DFT results

Task: estimate the LDA result for β-silver bismuth selenide.
Answer: lowest optical phonon at the zone centre (negative if imaginary) 74.05 cm⁻¹

Q: What does PET-MAD-S 1.6+D3(BJ) (machine-learned potential) give for Ga3AlAsSb3 [R3m]?
A: The lowest optical phonon at the zone centre (negative if imaginary) is 40.27 cm⁻¹.

Task: estimate the LDA result for rhombohedral zinc tin nitride (ZnSnN2) [R3m].
Answer: lowest optical phonon at the zone centre (negative if imaginary) 93.13 cm⁻¹

Q: What does PBEsol+D3(BJ) give for 4H-silicon carbide [P6_3mc] (at 10 GPa)?
A: The lowest optical phonon at the zone centre (negative if imaginary) is 186.9 cm⁻¹.

Q: What does PET-OMat-S (machine-learned potential) give for tetragonal Co4NiSi10 [I4/m]?
A: The lowest optical phonon at the zone centre (negative if imaginary) is 159.6 cm⁻¹.

Q: What does GFN1-xTB (tight binding) give for tetragonal IrCo4Si10 [I4/mmm]?
A: The lowest optical phonon at the zone centre (negative if imaginary) is 59.31 cm⁻¹.

Task: estimate the MACE-MPA-0 (machine-learned potential) result for a 2D sheet of GaSbSeTe2 (on the lattice of InSbSeTe2).
Answer: lowest optical phonon at the zone centre (negative if imaginary) -56.26 cm⁻¹

Task: estimate the PBE result for rhombohedral SnHfGe2 [R3m].
Answer: lowest optical phonon at the zone centre (negative if imaginary) 20.66 cm⁻¹

Q: What does PBE give for BeO [P42/mnm] (+1% biaxial strain in the (001) plane)?
A: The lowest optical phonon at the zone centre (negative if imaginary) is 191.5 cm⁻¹ and the mean electronic relative permittivity is 3.021.
In the lab, unstrained BeO (P63mc) shows an electronic permittivity of 3 (optical dielectric constant).

Q: What does MACE-MPA-0 (machine-learned potential) give for rhombohedral Hf4ZrC4P [R3m]?
A: The lowest optical phonon at the zone centre (negative if imaginary) is 70.78 cm⁻¹.

Q: What does r2SCAN give for monoclinic YSc4InN6 [Cm] (+1.2% shear strain between [010] and [001])?
A: The lowest optical phonon at the zone centre (negative if imaginary) is 121.4 cm⁻¹, the mean electronic relative permittivity is 8.774 and the long-wavelength refractive index (mean over directions) is 2.962.

Q: What does PET-MAD-S 1.6 (machine-learned potential) give for tetragonal Pb4SnSe5 [I4/mmm]?
A: The lowest optical phonon at the zone centre (negative if imaginary) is -65.67 cm⁻¹.